{"formula": "TiFeCo3Ge2", "sg": "R3m", "xc": "r²SCAN", "volume per atom [Å3/atom]": 12.8}
{"formula": "Ti2TaGaC2", "sg": "P6_3/mmc", "xc": "r²SCAN", "volume per atom [Å3/atom]": 12.8}
{"formula": "SrSiF6", "sg": "Fm-3m", "xc": "r2SCAN0", "volume per atom [Å3/atom]": 17.0}
{"formula": "Cr2NbO5F", "sg": "P1", "xc": "r2SCAN+rVV10", "volume per atom [Å3/atom]": 10.4}